Computed values

When triclinic GdCuW₂O₈ (P1̄, #2) is calculated with r2SCAN meta-GGA, the size of the Cu NMR quadrupolar coupling CQ is 38.3 MHz and the highest NQR transition frequency for Cu is 21.6 MHz.